Task: estimate the r2SCAN+rVV10 result for Fr2HfI6 (space group Fm-3m).
Answer: heat of formation -1.44 eV atom⁻¹

Q: What does GGA-PBE give for Ba₂V₅O₉ (space group P4/mmm) (non-spin-polarized)?
A: The heat of formation is -2.45 eV atom⁻¹.

Task: estimate the GGA-PBE result for SrReN₃ (space group C2/c).
Answer: heat of formation -0.53 eV atom⁻¹

Task: estimate the r2SCAN+U result for Li₂Ni₃CoO₈ (space group P-1).
Answer: heat of formation -1.22 eV atom⁻¹

Q: What does r2SCAN+rVV10 give for OsF₅ (space group C222₁)?
A: The heat of formation is -1.94 eV atom⁻¹.

Task: estimate the r2SCAN meta-GGA result for CsAlTe₂ (space group I4/mcm).
Answer: heat of formation -0.98 eV atom⁻¹

Task: estimate the GGA-PBEsol result for Sc2V3Ru (space group R-3m).
Answer: heat of formation -0.10 eV atom⁻¹

Task: estimate the r2SCAN meta-GGA result for K₂Au₃ (space group P3₁21).
Answer: heat of formation -0.28 eV atom⁻¹

Q: What does r2SCAN meta-GGA give for Ca5Pt3Au2 (space group P4/mmm)?
A: The heat of formation is -0.91 eV atom⁻¹.

Task: estimate the r2SCAN+rVV10 result for CrMnP8 (space group P1).
Answer: heat of formation -0.34 eV atom⁻¹

Q: What does r2SCAN meta-GGA give for Tb₂TeO₆ (space group P-31m)?
A: The heat of formation is -2.56 eV atom⁻¹.

Q: What does r2SCAN+U give for ordered K₀.₅Na₀.₅NiF₃ (space group Fm-3m)?
A: The heat of formation is -2.60 eV atom⁻¹.